DFT results

DFT (LDA) gives undoped tetragonal Hf0.5Zr0.5O2 (P42/nmc) with charge-uncompensated vacancies on 1.56% of O sites (clamped to the polar phase's (111) plane at -2% biaxial strain, in its own lowest orientation, one quasi-random Hf16Zr16O63 cell) (remark: not checked against measurements; the tetragonal cell is distorted, and is tetragonal only on average) a mean electronic dielectric constant of 5.46.

HSE06-D3(BJ)//r2SCAN+rVV10 predicts that the reaction O-H* + RuCpEt(CO)2 → O-Ru(C5H5)(CO)2* + C2H6 (first ligand exchange) on α-cristobalite SiO2(101) with 4.9 single silanols per nm² (1.63 nm² cell) (remark: not checked against measurements) has an adsorption energy prior to reaction, negative for binding of -0.78 eV, an E_rxn (separated products vs. separated reactants) of -0.72 eV, an overall reaction energy at the best site found, separated reactants to separated products of -0.80 eV, an energy of reaction from isolated reactants to adsorbed products, before any product desorbs of -0.95 eV and an E_des (product) of 0.22 eV.

ωB97M-V//r2SCAN+rVV10 gives SiCl4 adsorbed on bare bixbyite-structured In2O3(111) (coverage 0.56 per nm², intact) (remark: not checked against measurements; at best metastable, as a reacted form is lower in r2SCAN+rVV10) an Ead (negative values indicate attraction to the surface) of -0.77 eV.

harmonic transition-state theory on RPBE//rev-vdW-DF2 predicts that the reaction AlH2(dmap)* → AlH(dmap)* + H* on Cu(111) (dmap: 1-dimethylamino-2-propoxide) has a log10 of the reverse rate constant in s⁻¹ at 300 °C, per site at unit coverages of 11.0 and a reactive sticking coefficient at 300 °C (log10) of -0.3.